{"compound": "thermal ALD of Mo on Mo(111) using MoCl5 and Si2H6", "system": "doses: 10 Pa for 2 s then 100 Pa for 10 s, with 5 s purges", "method": "a mean-field microkinetic model on rev-vdW-DF2 (worse than guessing on published processes)", "remark": "this model missed its lab check; some by-products' volatility is assumed; etching; that may be false, as this functional puts deposition too far uphill", "net GPC (Mo, 100 °C) [atoms/nm²]": -0.33, "net GPC (Mo, 200 °C) [atoms/nm²]": -0.77, "net GPC (Mo, 300 °C) [atoms/nm²]": -0.98, "net GPC (Mo, 400 °C) [atoms/nm²]": -1.3}
{"compound": "thermally activated (plasma-free) ALD of Mo5Si3 on Mo5Si3(110) with Si termination, exposures in the order MoBr4, SiCl4, H2", "system": "doses: 10 Pa for 2 s then 100 Pa for 10 s then 100 Pa for 10 s, with 5 s purges", "method": "a mean-field microkinetic model on r²SCAN+rVV10//rev-vdW-DF2 (worse than guessing on published processes)", "remark": "this model missed its lab check; growth from the precursor alone may be false; some by-products' volatility is assumed; no growth of Mo5Si3; that may be false, as this functional puts deposition too far uphill; the outcome rests on a by-product's vapour pressure, which is very unsure", "net GPC (Mo, 400 °C) [atoms/nm²]": 0.018, "net GPC (Si, 400 °C) [atoms/nm²]": 0.060}
{"compound": "thermal ALD of MoSi2 on Si-terminated hexagonal MoSi2(10-11) from MoOCl4, then SiH4, then H2", "system": "doses: 10 Pa for 2 s then 100 Pa for 10 s then 100 Pa for 10 s, with 5 s purges", "method": "a mean-field microkinetic model on r²SCAN+rVV10//rev-vdW-DF2 (worse than guessing on published processes)", "remark": "this model missed its lab check; some by-products' volatility is assumed; saturation is unsure, as dense layers rebuild the surface; no growth of MoSi2, with solid SiO2 favoured; that may be false, as this functional puts deposition too far uphill; the amount may depend on the film's assumed reach; not yet steady", "net GPC (Mo, 200 °C) [atoms/nm²]": 0.00, "net GPC (Si, 200 °C) [atoms/nm²]": 0.00}